DFT results

| formula | method | remark | φBn [eV] | φBp [eV] |
|---|---|---|---|---|
| AuSn₄(010) (Ccce) contact to CdS(101̄0) (P6₃mc) | r2SCAN+rVV10 with HSE06 band edges | this method failed a lab check: a barrier's change between two metals on one substrate | 0.183 | 2.01 |
| TaN(112̄0) (P6̄m2) contact to ZnO(112̄0) (P6₃mc) | r2SCAN+rVV10 with HSE06 band edges | this method failed a lab check: a barrier's change between two metals on one substrate | -0.0505 | 2.57 |
| single-layer antimonene contacted by VS₂ | r2SCAN+rVV10 with HSE06 band edges | this method failed a lab check: a barrier's change between two contacts, against spectra | 1.43 | 0.0424 |
| Fm-3m Ca(110) on P63mc GaN(11-20) | r2SCAN+rVV10 with HSE06 band edges | this method failed a lab check: a barrier's change between two metals on one substrate | 0.991 | 2.21 |